BiSc6S4 in Cmcm by r2SCAN -> R at λ = 450 nm 30 %, R at λ = 550 nm 50 %, R at λ = 633 nm 58 %, R at λ = 650 nm 60 %